Calculated properties

Crystal, System, Method, Remark, Result
α-cristobalite SiO2(101) with 4.9 Si-H per nm², "etch step (*O)3SiH + HF(g) + NH3(g) → (*O)3SiF + H2(g) + NH3(g) (HF replacing H, with NH3 as the proton's relay), 1.63 nm² cell", r²SCAN+rVV10, this method missed its lab check on barriers; a higher saddle may lie on the way; the saddle covers only a later part of the step, Ea (from the adsorbed state) 0.59 eV; transition-state energy relative to the separated reactants -0.39 eV
Si(110) surface with each topmost Si atom capped by one hydrogen atom, "reaction Si-H* + SnCl4 → Si-Cl* + SnHCl3, in-plane cell area 1.25 nm²", r²SCAN+rVV10, this method missed its lab check on barriers, activation barrier relative to the adsorbed state 1.39 eV; transition-state energy relative to the separated reactants 1.04 eV